Computed values

Compound & Symmetry & Method & Result \\
\hline
Ba2Rh3IrP4 & P-4m2 & r2SCAN & E$_{form}$ -1.07 eV per atom \\
Sn$_5$Ir$_6$B$_2$(11$\bar{2}$1) slab & P$\bar{6}$2m, hexagonal & r2SCAN & surface energy γ 1.48 J/m² \\
HfCd2B & P-3m1 & r2SCAN & crystal density 10.08 g/cm^3; energy above the convex hull of competing phases 4 meV/atom; E$_{coh}$ per atom 4.09 eV per atom; N(E$_F$) 0.28 per eV per atom \\
C-face 3C-SiC(111) terminated with 2/3 ML CN and 1/3 ML As & - & r2SCAN & IP 10.1 eV; electron affinity χ$_s$ 8.42 eV \\
NiEuSb & P6$_3$/mmc, hexagonal & r2SCAN & E$_{form}$ -0.78 eV per atom \\
CuAcSi & I4$_1$md, tetragonal & r2SCAN & crystal density 7.61 g/cm^3; energy above the convex hull of competing phases 26 meV/atom; E$_{coh}$ per atom 4.60 eV per atom; N(E$_F$) 0.47 per eV per atom \\
CuRaN & P4/mmm, tetragonal & r2SCAN+rVV10 & crystal density 7.88 g/cm^3; energy above the convex hull of competing phases 117 meV/atom; E$_{coh}$ per atom 3.81 eV per atom; N(E$_F$) 0.30 per eV per atom \\
h-yttrium orthoferrite & P6$_3$/mmc, hexagonal & r2SCAN+U & E$_{form}$ -2.83 eV per atom \\